First-principles data

## Fe2Ni5 (100) surface (space group C2/c, no. 15), 10.9 Å thin film
MACE-MPA-0 (machine-learned potential) results
surface energy: 2.6 J/m2

## In2Ga4Te5Se (space group Cm, no. 8), ultrathin sheet, 1 monolayer
rVV10 results
electron effective mass: 0.25 m_e

## V2Pt3 (space group I4/mmm, no. 139), point defect Ir_Pt (next to 8 Pt and 4 V), 1 out of 15
PBEsol results
density of states within about 0.4 eV of the Fermi level: 0.793 states/eV per atom

## AgCuSnTe3 (010) surface (space group P2_1/m, no. 11), 6.4 Å thin film
PBEsol results
mean distance to the nearest neighbour: 2.634 Å
distance between the film's outermost nuclei: 5.088 Å
shortest distance between two atoms: 2.510 Å

## TiMo6Co (space group C2/m, no. 12), point defect V_Mo^0 (next to 2 Co, 10 Mo and 2 Ti), supercell size: 24 atoms
PBEsol+DMFT results
largest lasting moment of a d shell in the paramagnet: 0.892 μB
largest instantaneous moment of a d shell: 1.778 μB

## Li2IrBr4Cl2 (space group P-1, no. 2)
r²SCAN+D3(BJ) results
formation energy: -1.2 eV/atom

## ZrF4 (space group P21/c), (001) surface, 7.7 Å film
HSE06 results
electron affinity: 4.6 eV

## In3Ga2AlN6 (space group P2, no. 3), point defect P_N (next to 2 Ga and 2 In), 1 out of 12
r2SCAN results
lattice constant a: 4.855 Å
lattice constant b: 4.812 Å
lattice constant c: 7.528 Å
mean distance from the doped site to its 4 nearest neighbours: 2.310 Å
change in volume per atom: 4.886 %

## Cr3PdN (space group Pm-3m, no. 221)
vdW-DF2 results
remark: not the ground state; doubtful
density of states within about 0.4 eV of the Fermi level: 1.270 states/eV per atom

## WNi2 (110) surface (space group Immm, no. 71), 4.2 Å thin film
r2SCAN results
density of states within about 0.2 eV of the Fermi level: 0.928 states/eV per atom

## Pd6Cu5Ge (010) surface (space group Cmmm, no. 65), 12.6 Å thin film
BEEF-vdW results
density of states within about 0.2 eV of the Fermi level: 0.302 states/eV per atom

## cubic perovskite CsCdF3, point defect Al_Cd, 1 out of 7
MACE-MPA-0 (machine-learned potential) results
substitution energy: -4.4 eV

## KHSe3 (space group P-1)
HISS results
calculated smallest direct gap: 2.069 eV

## RuCuZn2 (space group P4/mmm), neutral Zn vacancy, 32-atom cell, from the pure elements
rMS-RPBEl results
remark: doubtful: it includes the strain energy of another functional's geometry
formation energy: 2.4 eV

## Mg2Hg2ZnS5 (space group Cm, no. 8), point defect V_S^0 (next to 1 Hg, 1 Mg and 2 Zn), 30-atom supercell, referenced to the pure elements
MACE-MPA-0 (machine-learned potential) results
formation energy: 2.2 eV

## A15 V3Ge (space group Pm-3n), Sn substituting for Ge, 1 in 8
BEEF-vdW results
substitution energy: 1.2 eV

## SrCuInSe3 (space group Cmcm, no. 63)
r2SCAN results
volume: 24 Å³/atom

## Fr3Ag3Sb2 (space group R-3m, no. 166)
HSE06 results
elastic constant C44: 6.72 GPa
Poisson's ratio (Hill average): 0.344
longitudinal speed of sound in a polycrystal: 1.868 km/s
transverse speed of sound in a polycrystal: 0.911 km/s
elastic Debye temperature: 88.87 K

## Pd7InGe2 (100) surface (space group I4/mmm, no. 139), 8.0 Å thin film
r2SCAN results
remark: doubtful
density of states within about 0.2 eV of the Fermi level: 0.303 states/eV per atom

## zircon-type PrCrO4 (100) surface, 10.8 Å thin film
PBEsol results
density of states within about 0.2 eV of the Fermi level: 1.295 states/eV per atom
spin polarisation near the Fermi level: 99.99 %
largest spin moment on one atom: 1.782 μB

## MgYAuCu, thin film exposing the (110) face, thickness ≈ 7 Å, Ag substituted for the outermost Au
SCAN+rVV10 results
calculated band gap: 0.0 eV

## Cu2ZnHfS4 (space group P-42m)
LDA results
formation energy: -0.9 eV/atom

## LiTiSi2O6 pyroxene
HSE12 results
calculated band gap: 3.2 eV

## Pt2PdGe (space group Fmmm), Fe substituting for Pt (13-fold site), 1 in 16
PBEsol results
density of states within about 0.4 eV of the Fermi level: 0.417 states/eV per atom
spin polarisation near the Fermi level: -22.47 %
net spin moment of the cell: 2.579 μB
largest spin moment on one atom: 2.581 μB

## MoBr4 (space group C2/m, no. 12)
rVV10 results
shear modulus (Hill average): 10.87 GPa
Young's modulus (Hill average): 28.20 GPa
largest spin moment on one atom: 0.753 μB
Poisson's ratio (Hill average): 0.297

## UPtIn (space group P-62m)
PBEsol results
density: 14.49 g/cm³
mean distance to the nearest neighbour: 2.836 Å
lattice constant a: 7.257 Å
lattice constant c: 4.130 Å
mean distance from Pt to its 9 nearest neighbours: 2.898 Å
measured: a = 7.413 Å (Fe2P type)

## Ca2Ir5B4 (space group Fmmm, no. 69), point defect Au_Ir (site 3 of 3), 1 out of 15
optB88-vdW results
density of states within about 0.4 eV of the Fermi level: 0.190 states/eV per atom

## LaY3Ag2 (space group P4/mmm)
r2SCAN results
lattice constant a: 3.629 Å
lattice constant c: 12.66 Å

## CsBrF6 (11-20) surface (space group R-3m, no. 166), 5.8 Å thin film
r2SCAN results
surface energy: 0.1 J/m2

## BN (space group F-43m, no. 216), point defect Mn_B, 1 out of 27
PBEsol results
net spin moment of the cell: 4 μB

## BaSrPtGe (11-20) surface (space group R3m, no. 160), 4.4 Å thin film
HSE06 results
remark: doubtful: it includes the strain energy of another functional's geometry
surface energy: 0.6 J/m2

## HfTa5C6 (space group P4/mmm, no. 123)
LDA results
density of states within about 0.4 eV of the Fermi level: 0.301 states/eV per atom